DFT results

1. LaIn4AgS8 (R3m): revTPSS (remark: doubtful: it includes the strain energy of another functional's geometry) La5AgS8–In5AgS8 mixing energy (F-43m endmembers as reference) 42.07 meV/atom